Relaxed structures from a DFT study of atomic Si adsorbed on Ni-terminated δ-Ni2Si(100) (axes b < a < c) precovered with 13.4 Si per nm²

They can include metastable forms and reference structures, such as a clean host or a free molecule. Learned potentials proposed many of the starting structures, and made any amorphous part.

A slab (Ni48Si39), relaxed in rev-vdW-DF2 with the first 32 atoms held:
87
Lattice="10.2355 0 0 -0.551 10.2207 0 0 0 22.5" pbc="T T F"
Ni 0.311 1.679 6
Ni 7.85 4.234 6
Ni 5.154 6.789 6
Ni 2.457 9.344 6
Ni 4.737 0.949 6.646
Ni 2.041 3.504 6.646
Ni 9.58 6.059 6.646
Ni 6.883 8.614 6.646
Si 9.008 0.055 6.872
Si 6.311 2.61 6.872
Si 3.615 5.165 6.872
Si 0.918 7.72 6.872
Si 2.542 1.332 7.232
Si -0.155 3.887 7.232
Si 7.384 6.443 7.232
Si 4.687 8.998 7.232
Ni 8.507 2.226 7.459
Ni 5.81 4.782 7.459
Ni 3.114 7.337 7.459
Ni 0.417 9.892 7.459
Ni 6.777 0.401 8.104
Ni 4.081 2.956 8.104
Ni 1.384 5.511 8.104
Ni 8.923 8.067 8.104
Ni 0.762 2.154 8.508
Ni 8.3 4.709 8.508
Ni 5.604 7.264 8.508
Ni 2.907 9.819 8.508
Ni 9.268 0.329 9.154
Ni 6.571 2.884 9.154
Ni 3.874 5.439 9.154
Ni 1.178 7.994 9.154
Si 5 1.223 9.296
Si 2.3 3.781 9.296
Si 9.841 6.337 9.302
Si 7.146 8.89 9.302
Si 8.773 2.493 9.728
Si 6.072 5.058 9.709
Si 3.365 7.617 9.728
Si 0.681 10.171 9.693
Ni 2.802 1.607 9.9
Ni 0.103 4.161 9.91
Ni 7.652 6.726 9.914
Ni 4.947 9.27 9.91
Ni 7.254 0.882 10.62
Ni 4.548 3.449 10.626
Ni 1.839 6.013 10.62
Ni 9.423 8.595 10.67
Ni 0.265 1.568 11.119
Ni 7.802 4.193 11.053
Ni 5.115 6.739 11.052
Ni 2.349 9.293 11.118
Ni 4.697 0.919 11.555
Ni 2.013 3.462 11.556
Ni 9.553 6.048 11.576
Ni 6.873 8.588 11.576
Si 6.243 2.55 11.972
Si 3.558 5.093 11.972
Si 0.862 7.658 12.035
Si 8.397 10.216 12.037
Si 2.488 1.275 12.132
Si 7.33 6.386 12.142
Si -0.185 3.855 12.152
Si 4.656 8.966 12.153
Ni 8.479 2.253 12.51
Ni 5.791 4.761 12.535
Ni 3.141 7.31 12.509
Ni 0.4 9.874 12.754
Ni 6.677 0.362 13.085
Ni 3.971 2.84 13.121
Ni 1.348 5.41 13.085
Ni 8.793 7.931 13.21
Si 0.12 1.532 13.908
Si 2.322 9.145 13.908
Si 9.344 5.825 14.045
Si 6.66 8.367 14.045
Si 7.628 3.989 14.058
Si 4.92 6.555 14.058
Si 4.573 0.711 14.186
Si 1.812 3.327 14.184
Si 8.07 1.656 14.738
Si 2.567 6.869 14.738
Si 5.306 4.25 14.765
Si -0.272 9.168 14.861
Si 3.736 2.594 15.519
Si 0.96 5.258 15.49
Si 5.996 10.186 15.491

A slab (Ni48Si39), relaxed in rev-vdW-DF2 with the first 32 atoms held:
87
Lattice="10.2355 0 0 -0.551 10.2207 0 0 0 22.5" pbc="T T F"
Ni 0.311 1.679 6
Ni 7.85 4.234 6
Ni 5.154 6.789 6
Ni 2.457 9.344 6
Ni 4.737 0.949 6.646
Ni 2.041 3.504 6.646
Ni 9.58 6.059 6.646
Ni 6.883 8.614 6.646
Si 9.008 0.055 6.872
Si 6.311 2.61 6.872
Si 3.615 5.165 6.872
Si 0.918 7.72 6.872
Si 2.542 1.332 7.232
Si -0.155 3.887 7.232
Si 7.384 6.443 7.232
Si 4.687 8.998 7.232
Ni 8.507 2.226 7.459
Ni 5.81 4.782 7.459
Ni 3.114 7.337 7.459
Ni 0.417 9.892 7.459
Ni 6.777 0.401 8.104
Ni 4.081 2.956 8.104
Ni 1.384 5.511 8.104
Ni 8.923 8.067 8.104
Ni 0.762 2.154 8.508
Ni 8.3 4.709 8.508
Ni 5.604 7.264 8.508
Ni 2.907 9.819 8.508
Ni 9.268 0.329 9.154
Ni 6.571 2.884 9.154
Ni 3.874 5.439 9.154
Ni 1.178 7.994 9.154
Si 4.999 1.223 9.302
Si 2.303 3.781 9.312
Si 9.838 6.33 9.275
Si 7.146 8.886 9.29
Si 8.765 2.505 9.722
Si 6.08 5.054 9.691
Si 3.378 7.61 9.736
Si 0.676 10.186 9.684
Ni 2.81 1.618 9.906
Ni 0.101 4.151 9.929
Ni 7.648 6.711 9.929
Ni 4.954 9.269 9.912
Ni 7.244 0.908 10.618
Ni 1.839 5.99 10.585
Ni 9.415 8.597 10.64
Ni 4.596 3.466 10.68
Ni 0.253 1.607 11.103
Ni 7.744 4.159 11.128
Ni 5.135 6.68 11.098
Ni 2.359 9.329 11.053
Ni 9.565 6.051 11.535
Ni 4.694 0.922 11.568
Ni 2.069 3.441 11.595
Ni 6.876 8.573 11.552
Si 8.955 0.012 11.978
Si 6.25 2.528 12.03
Si 3.559 5.115 11.957
Si 0.846 7.682 11.972
Si 2.464 1.234 12.123
Si -0.148 3.853 12.18
Si 7.353 6.379 12.174
Si 4.664 8.958 12.158
Ni 3.081 7.367 12.418
Ni 8.526 2.254 12.614
Ni 0.389 9.875 12.728
Ni 5.757 4.766 12.757
Ni 6.724 0.347 13.048
Ni 1.375 5.457 13.033
Ni 8.794 8.024 13.186
Ni 3.906 2.688 13.28
Si 7.85 4.264 13.754
Si 4.936 6.653 13.817
Si 0.078 1.504 13.979
Si 9.53 6.018 14.022
Si 6.646 8.383 14.014
Si 2.256 9.07 13.981
Si 4.575 0.595 14.077
Si 1.786 3.317 14.075
Si 5.451 3.492 14.663
Si 2.692 6.79 14.688
Si 7.923 1.591 14.799
Si -0.255 9.228 14.865
Si 1.091 5.205 15.462
Si 5.911 10.091 15.485
Si 7.315 3.564 16.032
